Al$_2$SnY (space group P4/mmm, tetragonal) by DFT-r2SCAN -> imaginary part of the dielectric constant due to interband transitions at 0.5 eV 67, imaginary part of the dielectric constant due to interband transitions at 0.75 eV 39, imaginary part of the dielectric constant due to interband transitions at 1 eV 28, imaginary part of the dielectric constant due to interband transitions at 1.25 eV 23, imaginary part of the dielectric constant due to interband transitions at 1.5 eV 22, imaginary part of the dielectric constant due to interband transitions at 2 eV 24